Q: What does LDA give for C4H8N2O2Se (P-1) (1.5 GPa)?
A: The hole mass (harmonic mean over directions) is 2.937 m_e.